According to rev-vdW-DF2, CCHCH(O)CHCHC* → CCHCHC(O)CHC* + H* on Ru(10-15) has a carbon-hydrogen distance in the activated complex (bond being broken) of 1.47 Å, a TS imaginary mode frequency with a frozen slab (absolute value) of 667 cm⁻¹, a Bader charge on the adsorbate in the transition state (net) of -1.42 e and a ZPE correction to the forward barrier of -0.17 eV.